[r2SCAN meta-GGA] Nb4NiRu5 (space group C2/m): Nb 4d partial density of states at the Fermi level per eV per Nb atom = 0.41, Ni 3d partial density of states at the Fermi level per eV per Ni atom = 0.49, Ru 4d partial density of states at the Fermi level per eV per Ru atom = 0.50